First-principles data

[r²SCAN+rVV10] slab model of the monoclinic ZrO₂ (1̄11) surface (P21/c, free-standing, 6 cation layers), 2×1 cell, bare, 2 Al and 1 V_O per 89 Å² cell with Al substituted for Zr, dopants in the middle layers (remark: not checked against measurements; the k-mesh can miss a band edge): ionisation energy (face with the higher vacuum level) = 6.84 eV, ionisation energy (face with the lower vacuum level) = 6.78 eV, electron affinity (face with the higher vacuum level) = 2.97 eV, electron affinity (face with the lower vacuum level) = 2.91 eV, calculated band gap (counting any surface states) = 3.87 eV
[ωB97M-V/SMD//B3LYP-D4 with 12 explicit outer waters] reaction [SnCl(H₂O)₃]⁺ + Cl⁻ ⇌ [SnCl₂(H₂O)] + 2 H₂O in aqueous solution (remark: this method missed its lab check; the method's mean absolute error on like measurements is 2.5 log units): log10 of the binding constant at 25 °C = 0.9, standard Gibbs energy of reaction at 25 °C = -4.9 kJ/mol
[r²SCAN + one-dimensional multiphonon theory with HSE06 coupling] α-quartz germanium(IV) oxide (#152), aluminum atom occupying a germanium lattice site (Al_Ge), total spin moment of 1 μB in the 0 charge state and 0 μB in the -1 charge state (remark: from an extrapolated curve; near or past the s-wave limit, so it only shows fast capture; depends on where the coupling is taken; such values missed their lab check badly, and real capture can be far faster): direct multiphonon capture cross-section at 300 K (hole capture at charge -1) = 3e-13 cm²
[r2SCAN] amorphous mixed oxide of indium, gallium and zinc in the atomic proportions 5:1:3, O atom (of a hydroxyl; neighbours In at 2.10 Å (which has 5 O), In at 2.23 Å (6 O); H at 0.969 Å; 0.97 Å from the defect) at interstitial H (charge -1; as a hydroxyl; nearest metals In at 2.5 Å, In at 2.6 Å, In at 2.6 Å, Ga at 2.7 Å and Zn at 3.0 Å) (remark: such values missed their lab check; a learned potential made the glass; it may ionize in a larger cell; metals trap two of the electrons, and in HSE06 such forms are almost never as stable as charge +1): quadrupole coupling C_Q of ¹⁷O = -6.27 MHz, field-gradient asymmetry η = 0.10
[HISS] O vacancy near the interface of SiO₂ with the polar basal-plane faces of 4H-SiC, model 3, 1.1 Å deep in amorphous SiO₂ measured from interface 1, SiO₂ on the (0001) Si face of 4H-SiC, site bonded to 2 Si atoms (remark: one site in one model; shallow levels aren't counted): stable charge with the Fermi level at the VBM of 4H-SiC = 2 e, stable charge with the Fermi level at the CBM of 4H-SiC = 0.00 e
[HSE06 on r²SCAN geometries] Si3Ge (P-4m2) with Mn on 6.25% of the Ge sites (7.5×10²⁰ cm⁻³), ordered alloy, periodic array of neutral dopants, at the undoped r2SCAN lattice, no spin-orbit coupling (remark: not checked against measurements; its carriers are neither clearly free nor bound; the valence band edge is ill-defined): shift on doping of the lowest level into which the valence band edge splits (majority spin) = -0.402 eV, spectral weight of the lowest level into which the valence band edge splits (majority spin) = 52 %, shift on doping of the second-lowest level into which the valence band edge splits (majority spin) = 0.820 eV, spectral weight of the second-lowest level into which the valence band edge splits (majority spin) = 44 %
[LAK on r²SCAN geometries] amorphous mixed oxide of indium, gallium and zinc in the atomic proportions 3:2:1, Zn atom (bonded to 5 O; 2.82 Å from the defect) at an O vacancy holding one H (charge +1; as H on metal; the missing O was bonded to 2 In, 1 Ga and 1 Zn; nearest metals In at 2.0 Å, In at 2.1 Å, Ga at 2.7 Å, Zn at 2.9 Å and Zn at 3.0 Å) (remark: such values missed their lab check; a learned potential made the glass): quadrupole coupling C_Q of ⁶⁷Zn = 29.5 MHz
[PBEsol on r²SCAN+rVV10 geometries] a free-standing (100) film of 6 cation layers cut from polar orthorhombic (Pca21) Hf0.5Zr0.5O2, polar axis c, Hf and Zr in alternate planes, 1×2 cell, bare, doped with 2 Sc for Hf and 1 O vacancy per 51 Å² cell, dopants in the second cation layer at the face with the lower vacuum level before doping (remark: the same calculation in r2SCAN+rVV10 missed its lab check; the doped film is only metastable; the doped film is only metastable with the dopants in the middle; includes a rearrangement of a face with the dopants in the middle): segregation energy from the film's middle (negative if favorable) = -0.091 eV per Sc